Calculated properties

Within r²SCAN+SOC, La12AgAu2Zn6Al3 [C2] (remark: doubtful: it includes the strain energy of another functional's geometry) is found to have an E_form of -0.43 eV/atom.

Within r²SCAN+rVV10, V8Rh [I4/mmm] is found to have an electronic density of states near the Fermi level (within about 0.4 eV) of 1.105 states/eV per atom.